1. InGaZnO4 quenched into the amorphous state at 3 K ps⁻¹, O atom (bonded to 1 In, 1 Ga and 1 Zn; 3.97 Å from the defect) at an O vacancy holding one H (charge +1; as H on metal; the missing O was bonded to 2 In and 1 Zn; nearest metals Zn at 2.1 Å, In at 2.1 Å, In at 2.1 Å, Ga at 3.0 Å and Zn at 3.5 Å): LAK on r2SCAN geometries (remark: such values missed their lab check; a learned potential made the glass) quadrupole coupling C_Q of ¹⁷O 4.02 MHz
2. reaction Rh(acac)3(g) + 9 NH3(g) → Rh(s) + 9 HCN(g) + 6 CO(g) + 39/2 H2(g), acac: acetylacetonate: r2SCAN+rVV10//rev-vdW-DF2 (remark: this method missed its lab check, putting depositions too far uphill) electronic reaction energy 32.05 eV, reaction free energy with each gas at 1 bar (200 °C) 10.98 eV, reaction free energy with each gas at 1 bar (300 °C) 7.60 eV, reaction free energy with each gas at 1 bar (400 °C) 4.19 eV
3. isolated HfO2(110) slab of 5 cation layers cleaved from the bulk polar orthorhombic Pmn21 phase, indexed with a = 3.4 Å, b = 5.1 Å, c = 3.8 Å, coverage of 2 H2O per 47 Å² on each surface: r2SCAN+rVV10 (remark: not checked against measurements; sensitive to the arrangement of H) mean bond length of O bound to 3 cations (at the face with the higher vacuum level) 2.12 Å, mean Bader charge of O bound to 3 cations (at the face with the higher vacuum level) -1.31 e, mean bond length of O bound to 4 cations (at the face with the higher vacuum level) 2.22 Å, mean Bader charge of O bound to 4 cations (at the face with the higher vacuum level) -1.36 e, mean bond length of OH bound to 1 cation (at the face with the higher vacuum level) 2.05 Å, mean Bader charge of OH bound to 1 cation (at the face with the higher vacuum level) -0.66 e
4. reaction in water in which HF, acting with HCl, cleaves the Si–O bond of a Si(OSiH3)2(OH)-OSiH3 cluster used to model SiO2, extra explicit H2O: 3, etchant: 1 mol/L, preassociated, mechanism: associative: LC-ωPBE-D3(BJ)/SMD//B3LYP-D4 (remark: this method missed its lab check) Gibbs energy of the reactant complex relative to the separated reactants (25 °C) 25.5 kJ/mol, Gibbs energy of the first transition state relative to the separated reactants (Si-F forms and 3 H transfers, 25 °C) 68.0 kJ/mol, Gibbs energy of the first intermediate relative to the separated reactants (adduct, 25 °C) 38.7 kJ/mol, Gibbs energy of the second intermediate relative to the separated reactants (adduct, 25 °C) 46.9 kJ/mol, Gibbs energy of the third intermediate relative to the separated reactants (adduct, 25 °C) 45.0 kJ/mol, Gibbs energy of the fourth transition state relative to the separated reactants (Si-O breaks, 25 °C) 47.6 kJ/mol
5. amorphous hydrogenated silicon carbonitride (a-SiCN:H) containing 39 at.% hydrogen (Si36N22C28H54 model), one Kr atom, min.-energy site, 1 cell, d(center–nearest atom) = 2.71 Å in pristine glass, min. contact d(Kr···H) = 2.75 Å: r2SCAN on r2SCAN+rVV10 geometries (remark: not checked against measurements; the glass is a bond-switching model) solution energy (from the free gas, negative if bound) -0.01 eV
6. amorphous Si3N4 with 4.3 NH2 and 4.3 NH per nm², B2H6 adsorbed, 1.16 nm² cell: r2SCAN+rVV10 (remark: one patch of a glass that a learned potential made; the slab has a lower form) shortest distance from the molecule's H to the surface's N 2.44 Å, net Bader charge of the adsorbed molecule -0.03 e
7. Al3Sc(111), Al/Sc-terminated: cyclo[C(CH2)CCHCHCH]* → cyclo[C(CH)CCHCHCH]* + H*: rev-vdW-DF2 (remark: not checked against measurements) reaction energy (each species adsorbed separately) 0.09 eV
8. step in which adsorbed CH2C(O)CHCC(C)CC and adsorbed O react to give adsorbed CHC(O)CHCC(C)CC and adsorbed OH on Ru(10-11): rev-vdW-DF2 (remark: this method missed its lab check) activation barrier from the separately adsorbed reactants 1.22 eV
9. first intermediate in the aqueous cleavage of the Hf-N bond of Hf(NH2)3-NHHf(NH2)3 (a cluster model of a nitrogen-rich nitride of Hf) by HF2⁻, 3 further explicit waters, etchant at 1 mol/L, a path on which the metal first binds the new group; at this point: with the bond whole and a new group other than water on the metal: ωB97M-V/SMD//B3LYP-D4 Hf-N Wiberg bond order (bond to the leaving group) 0.42, intrinsic atomic orbital charge on the central Hf 1.53 e, intrinsic atomic orbital charge on the leaving N -0.97 e
10. amorphous SiO2 with 4.1 OH per nm², tetrakis(ethylmethylamido)hafnium adsorbed on a full inhibitor layer of bis(dimethylamino)dimethylsilane (bound by SiMe2(NMe2)2 + H* → SiC4H12N* + C2H7N; 2.1 per nm²), less one molecule per cell,, 1.45 nm² cell, gas at 10 Pa: transition-state theory on HSE06-D3(BJ)//r2SCAN+rVV10 (remark: not checked against measurements; one patch of a glass that a learned potential made; the reference layer relaxed to a lower form; the slab has a lower form; with estimated vibrations) log10 of the equilibrium fractional coverage by the intact molecule, ignoring reactions (250 °C) -7.7
11. wurtzite AlN co-doped with Sr (4.17% of cation sites) and Hf (4.17% of cation sites), zero pressure, one Al44Sr2Hf2N48 SQS: r2SCAN+rVV10 static permittivity perpendicular to c (at fixed strain) 8.39, static permittivity along c (at fixed strain) 10.87
12. gaseous SiMe3(NCO), name: (isocyanato)trimethylsilane: ωB97M-V//ωB97X-D3(BJ) (remark: not checked against measurements; the ion is at best metastable; a dipole-bound anion wouldn't show in this basis) adiabatic electron affinity -0.64 eV
13. cleavage of the SiH3N–SiH3 bond in gas-phase NSi2H6, parent molecule: disilylaminyl radical: ωB97M-V//ωB97X-D3(BJ) (remark: not checked against measurements) bond dissociation energy at 0 K 4.08 eV
14. clean α-Al2O3(0001) surface, ordered monolayer of the thiol C6H5F9S (R-SH → RS* + H*, R = 1H,1H,2H,2H-perfluorohexyl, H* on a surface anion), surface density 2.56 molecules per nm², 1 in each cell: r2SCAN+rVV10 on rev-vdW-DF2 geometries (remark: not checked against measurements) reaction energy per molecule (from the uncoated surface and the gas, negative if favourable) -2.50 eV
15. zincblende GeSi (F-43m), substitutional K impurity at the Ge site (K_Ge): DD-RSH-CAM (remark: a further charge may be stable) highest stable charge 0.00 e
16. rutile-structured TiO2 with O-site co-substitution of 1 N and 1 F per 16-f.u. supercell, lowest arrangement found, stress-free, space group Fmm2: PBEsol (remark: not checked against measurements) lowest zone-center optical phonon (48-atom cell, no LO-TO splitting) 37 cm-1, highest zone-center optical phonon (48-atom cell, no LO-TO splitting) 880 cm-1